Calculated properties

## GaCl3 (space group P-1)
r2SCAN+D3(BJ) results
median energy of the optical transitions: 10.07 eV

## HfZr₂VSe₈ (space group No. 10)
rev-vdW-DF2 results
mean distance from the V site to its 6 nearest neighbours: 2.563 Å

## Hf₃Co₄Al (space group No. 166), on the lattice of Hf3Ru4Al
PBEsol+DMFT results
largest lasting moment of a d shell in the paramagnet: 0.680 μB
largest instantaneous moment of a d shell: 1.542 μB
mass enhancement of the quasiparticles: 2.127

## MoRu₈ (space group No. 139)
PET-MAD-S 1.6 (machine-learned potential) results
volume: 13.8 Å³ per atom

## ordered Mg₀.₂Hg₀.₈S (space group No. 156), -2% uniaxial strain along [1-100]
PBEsol results
volume: 24.8 Å³ per atom

## Tl₃GaAlSb₅ (space group No. 44), -1.6% biaxial strain in the (010) plane
r2SCAN results
lattice constant a: 4.491 Å
lattice constant b: 4.619 Å
lattice constant c: 32.01 Å
density: 6.595 g/cm³
mean distance to the nearest neighbour: 2.750 Å
shortest distance from Ga to its first shell of neighbours: 2.677 Å

## AuIn4 (space group I41/a)
PBEsol results
energy of formation: -0.12 eV per atom

## Nb₈Rh (space group No. 139)
BEEF-vdW results
density of states within about 0.2 eV of the Fermi level: 0.902 states/eV per atom

## Y₂Zr₂S₇ (space group No. 12)
HSE06 results
calculated smallest direct gap: 2.575 eV

## Nb₂Rh₂AlSb (space group No. 122)
PBEsol results
shear modulus (Hill average): 72.31 GPa
Young's modulus (Hill average): 190.6 GPa
elastic constant C11: 261.1 GPa
elastic constant C12: 132.7 GPa
elastic constant C13: 131.4 GPa

## Hf2Ti2IrCu (space group P4/mmm)
WC results
density of states within about 0.2 eV of the Fermi level: 0.486 states/eV per atom

## FePdCu₂ (space group No. 119)
HSEsol results
density of states within about 0.2 eV of the Fermi level: 0.266 states/eV per atom
spin polarisation near the Fermi level: -23.91 %
largest spin moment on one atom: 3.397 μB

## ordered Al₀.₅In₀.₅B₄P₃Sb₂ (space group No. 6), +1% uniaxial strain along [010]
HSE06 results
calculated smallest direct gap: 0.960 eV
energy relative to the unstrained cell: 1.054 meV/atom
uniaxial stress, positive in tension: 2.112 GPa

## Ti2W3Ni (space group C2), at 6 GPa
v2-sregTM results
density of states within about 0.2 eV of the Fermi level: 0.900 states/eV per atom

## HgSnBi2 (space group P42/mmc)
PBEsol results
calculated band gap: 0.00 eV

## VSn₄ (space group No. 121), +2% uniaxial strain along [100]
r2SCAN results
net moment: 0.00 μB per atom

## TaP (space group No. 109), +1.6% uniaxial strain along [110]
r2SCAN results
energy relative to the unstrained cell: 4.839 meV/atom
uniaxial stress, positive in tension: 6.199 GPa

## infinite-layer SrCuO2 (space group P4/mmm)
PBEsol results
volume: 13.0 Å³ per atom

## Zr₂TiS₄Se₂ (space group No. 8)
PET-MAD-S 1.6+D3(BJ) (machine-learned potential) results
volume: 22.4 Å³ per atom

## SnBi₂PbO₆ (space group No. 146)
MACE-MPA-0 (machine-learned potential) results
bulk modulus: 63 GPa

## ordered K₁.₇₅Na₀.₂₅O (space group No. 44)
MACE-MPA-0 (machine-learned potential) results
volume: 25.4 Å³ per atom

## La₂Lu₂Ge₂O (space group No. 139)
LDA (VWN) results
density of states within about 0.2 eV of the Fermi level: 0.974 states/eV per atom

## Hf₅C₄N (space group No. 71)
MACE-MPA-0 (machine-learned potential) results
lowest optical phonon at the zone centre (negative if imaginary): 104.9 cm⁻¹

## Sc₃VC₂P₂ (space group No. 164)
r2SCAN results
volume: 14.3 Å³ per atom

## Nb₄Zn₃ (space group No. 191), on the lattice of Nb4Al3
r2SCAN results
calculated band gap: 0.00 eV

## C11b Cr₂Al, +1.5% uniaxial strain along [001], other dimensions held
LDA results
calculated band gap: 0.00 eV

## TiRuCo2Si5 (space group P3m1)
PET-OMat-S (machine-learned potential) results
energy of formation: -0.43 eV per atom

## LaPd6Bi (space group P4/mmm)
OFR2 results
density of states within about 0.2 eV of the Fermi level: 0.296 states/eV per atom

## PrVOSe₂ (space group No. 12), -1% biaxial strain in the (001) plane
PET-OMat-S (machine-learned potential) results
volume: 19.2 Å³ per atom

## CrAg₃ (space group No. 221)
PET-OMat-S (machine-learned potential) results
lowest optical phonon at the zone centre (negative if imaginary): 102.0 cm⁻¹

## Y₃TaO₇ (space group No. 63)
r2SCAN results
remark: doubtful
mean electron mass: 1.46 electron masses

## NaBaTiBiO₆ (space group No. 216), on the lattice of NaSrTiBiO6
DD-r2SCANH results
calculated smallest direct gap: 3.020 eV